DFT results

potassium metavanadate (KVO3) in R-3 by r2SCAN+U => density ρ 3.38 g/cc; vs experimental value: KVO3 (orthorhombic, Pbcm): density = 2.9 g/cm³ (directly measured)
Ni3In2O6 in C2/m by r2SCAN+U => largest atom-resolved magnetic moment 1.69 μB, magnetisation μ_0M 0.00 T, lowest energy among non-FM spin configurations, referenced to FM -43 meV per magnetic atom
antifluorite rubidium telluride in Fm-3m, start: HSE06 by G0W0@HSE06 => minimum direct G0W0 band gap (HSE06 starting point) 4.04 eV, E_g^dir − E_g (HSE06+G0W0) 0.17 eV
CuB2AsS2 in I-4m2 by r²SCAN => density ρ 4.40 g/cc, ΔE vs. competing phases 103 meV atom⁻¹, cohesion energy 4.39 eV atom⁻¹
Cs2MgI2Cl4 in P4/mmm by HSE06 => calculated smallest direct gap 3.05 eV
Rb2FeO3 in Cmcm by r²SCAN => E_f -1.62 eV atom⁻¹
GdCu2O4Cl in P4/mmm by r²SCAN => volume per atom 14.7 Å³/atom
PbBiVO5 in P-1 by r²SCAN => E_f -1.95 eV atom⁻¹